Computed values

## Nb3TeI3Cl4 in P3m1
r2SCAN+rVV10 results
net spin moment: 0.0 μB per atom